Computed values

With r²SCAN, we obtain for CaLaCo₄ [No. 160] a nearest-neighbour spacing d(Co–Co) of 2.49 Å, a distance between the nearest calcium and cobalt atoms of 2.96 Å and a distance between the nearest lanthanum and cobalt atoms of 2.96 Å.
With r²SCAN, we obtain for YRuH₄ [No. 14] a distance between the nearest ruthenium and hydrogen atoms of 1.66 Å and a distance between the nearest yttrium and hydrogen atoms of 2.26 Å.